Simulation summary

Within PET-OMAD-S (machine-learned potential), substitutional Ag on the Zn site in Zn₂WO₄ in C2/c, monoclinic (on 1 of 8 sublattice sites) is found to have a substitutional energy of 0.8 eV.
Within hybrid DFT (HSE06), substitutional Ta on the Ge site in Sc₅Ge₃ in P6₃/mcm, hexagonal (on 1 of 12 sublattice sites) is found to have a substitutional energy of 4.3 eV.
Within r2SCAN+rVV10, substitutional Cu on the Co site in TiVMoCo in P4mm, tetragonal (on 1 of 8 sublattice sites) (remark: doubtful: it includes the strain energy of another functional's geometry) is found to have a substitutional energy of 0.2 eV.
Within MACE-MPA-0 (machine-learned potential), substitutional Rh on the Si site in tetragonal FeSi₂ (on 1 of 16 sublattice sites) is found to have a substitutional energy of 0.2 eV.
Within BEEF-vdW, substitutional P on the O site (site 3 of 3) in SrTeO₃ in P2₁/c, monoclinic (on 1 of 24 sublattice sites) (remark: doubtful: it includes the strain energy of another functional's geometry) is found to have a substitutional energy of 4.9 eV.
Substitutional Ga on the Zn site (next to 12 Zn) in VZn₇ in Fm3̄m, cubic (on 1 of 28 sublattice sites) was studied in DFT (r2SCAN) (remark: doubtful), where its substitutional energy equals -0.1 eV.
Within DFT (r2SCAN), Hg substituting for Cd (site 1 of 3) in Cd6ZnS7 in F222 (1 in 12) is found to have a substitutional energy of 1.2 eV.
Substitutional Ag on the Rh site (site 2 of 3) in Sr₂Rh₄NiSb₃ in C222, orthorhombic (on 1 of 12 sublattice sites) was studied in DFT (PBEsol), where its substitutional energy equals 1.1 eV.